Calculated properties

Q: What does optB88-vdW on rev-vdW-DF2 geometries give for an ordered monolayer of the alcohol C18H38O (R-OH → RO* + ½ H2, R = octadecyl) on bare Ta(110) (5.21 molecules per nm², 2 per cell) (remark: not checked against measurements; noisy by about 0.05 eV)?
A: The work function Φ of the uncoated substrate is 4.99 eV.

Q: What does optB88-vdW on rev-vdW-DF2 geometries give for an ordered monolayer of the phosphonic acid C12H27O3P (R-PO(OH)2 → RPO3H* + ½ H2, R = dodecyl) on bare TiC(100) (4.29 molecules per nm², 2 per cell) (remark: not checked against measurements; noisy by about 0.05 eV)?
A: The work function Φ of the uncoated substrate is 4.70 eV.

Q: What does BEEF-vdW on rev-vdW-DF2 geometries give for an ordered monolayer of the phosphonic acid C12H11O3P (R-PO(OH)2 → RPO3H* + ½ H2, R = biphenyl-4-yl) on clean platinum (111) surface (5 molecules/nm², 2 per cell) (remark: not checked against measurements)?
A: The work function Φ of the uncoated substrate is 5.91 eV.

Task: estimate the rev-vdW-DF2 result for an ordered monolayer of the alcohol C18H38O (R-OH → RO* + ½ H2, R = octadecyl) on clean iridium (111) surface (5.24 molecules/nm², 1 per cell) (remark: not checked against measurements).
Answer: work function Φ of the uncoated substrate 5.79 eV

Task: estimate the optB88-vdW on rev-vdW-DF2 geometries result for an ordered monolayer of the phosphonic acid C4H11O3P (R-PO(OH)2 → RPO3H* + ½ H2, R = butyl) on bare WC(0001), ending in W (3.42 molecules per nm², 1 per cell) (remark: not checked against measurements; noisy by about 0.05 eV).
Answer: work function Φ of the uncoated substrate 5.07 eV

Q: What does optB88-vdW on rev-vdW-DF2 geometries give for an ordered monolayer of the phosphonic acid C2H7O3P (R-PO(OH)2 → RPO3H* + ½ H2, R = ethyl) on clean silver (111) surface (3.47 molecules/nm², 1 per cell) (remark: not checked against measurements; noisy by about 0.05 eV)?
A: The work function Φ of the uncoated substrate is 4.82 eV.

Q: What does rev-vdW-DF2 give for an ordered monolayer of the phosphonic acid C2H7O3P (R-PO(OH)2 → RPO3H* + ½ H2, R = ethyl) on bare Al(111) (3.63 molecules per nm², 1 per cell) (remark: not checked against measurements)?
A: The work function Φ of the uncoated substrate is 4.25 eV.

Task: estimate the BEEF-vdW on rev-vdW-DF2 geometries result for an ordered monolayer of the phosphonic acid C10H6F17O3P (R-PO(OH)2 → RPO3H* + ½ H2, R = 1H,1H,2H,2H-perfluorodecyl) on clean titanium (0001) surface (2.69 molecules/nm², 1 per cell) (remark: not checked against measurements; r2SCAN+rVV10's magnetism here may be an artefact).
Answer: work function Φ of the uncoated substrate 4.53 eV